First-principles data

Calculations on the Zn_Al defect (next to 6 Al and 8 Ni) in PtNi2CuAl4 (P4mm) (1 in 16) with DFT (r2SCAN) yield a lattice constant a of 2.954 Å, a lattice constant c of 11.64 Å, a mean distance from the doped site to its 14 nearest neighbours of 2.681 Å and a change in volume per atom of -0.058 %.
Calculations on φ-AgIn2 (I4/mcm) with DFT (r2SCAN) yield a lattice constant a of 6.894 Å, a lattice constant c of 5.658 Å, a density of 8.335 g/cm³, a mean distance to the nearest neighbour of 2.921 Å and a shortest distance between two atoms of 2.829 Å. Measurements on it find a = 6.883, c = 5.615 Å (CuAl2 type).
Calculations on the C_N defect in Mg4VN4 (P-43m) (25% C) with DFT (PBEsol) yield a lattice constant a of 4.803 Å, a mean distance from the doped site to its 5 nearest neighbours of 2.186 Å and a change in volume per atom of 1.642 %.
Calculations on the Fe_Ga defect (site 1 of 4) in In4Ga4SSe7 (Cm) (1 in 8) with r2SCAN+D3(BJ) yield a lattice constant a of 33.25 Å, a lattice constant b of 3.880 Å, a lattice constant c of 6.739 Å, a mean distance from the doped site to its 4 nearest neighbours of 2.495 Å and a change in volume per atom of -0.127 %.
With DFT (r2SCAN), we obtain for the Nb_Al defect in C11b Cr2Al (1 in 9) a lattice constant a of 2.930 Å, a lattice constant c of 8.745 Å, a mean distance from the doped site to its 14 nearest neighbours of 2.738 Å and a change in volume per atom of 1.341 %.
With DFT (PBEsol), we obtain for Nb5Te4 (I4/m) a lattice constant a of 10.28 Å and a lattice constant c of 3.628 Å. In experiments on it, a = 10.231, c = 3.719 Å (Ti5Te4 type).
Calculations on calcium chromate(VI) (Imma) with hybrid DFT (HSE06) yield a lattice constant a of 5.718 Å, a lattice constant b of 7.585 Å, a lattice constant c of 7.885 Å, a density of 3.032 g/cm³, a mean distance to the nearest neighbour of 1.753 Å and a mean distance from Ca to its 6 nearest neighbours of 2.399 Å. When CaCrO4 (chromatite, I41/amd) is measured, the density is 3.14 g/cm³.
With DFT (r2SCAN), we obtain for ordered InP0.75Sb0.25 (P1) a lattice constant a of 4.289 Å, a lattice constant b of 7.429 Å and a lattice constant c of 7.432 Å.
Calculations on Cd3STe2 (Imm2) with DFT (r2SCAN) yield a lattice constant a of 4.479 Å, a lattice constant b of 13.46 Å and a lattice constant c of 6.293 Å.
Calculations on Sr2SbBr (R-3m) with hybrid DFT (HSE06) yield a lattice constant a of 4.803 Å, a lattice constant c of 22.41 Å, a density of 4.194 g/cm³, a mean distance to the nearest neighbour of 3.293 Å and a shortest distance between two atoms of 3.239 Å.
Calculations on the Au_Ni defect (site 1 of 3) in PuNi3 (R-3m) (11.1% Au) with DFT (PBEsol) yield a lattice constant a of 4.946 Å, a lattice constant c of 24.19 Å, a mean distance from the doped site to its 7 nearest neighbours of 2.531 Å and a change in volume per atom of 5.540 %.
Calculations on the Ni_Al defect in pseudobrookite-type aluminium titanate (25% Ni) with DFT (r2SCAN) yield a lattice constant a of 3.615 Å, a lattice constant b of 9.312 Å, a lattice constant c of 9.765 Å, a mean distance from the doped site to its 6 nearest neighbours of 1.964 Å and a change in volume per atom of 1.226 %.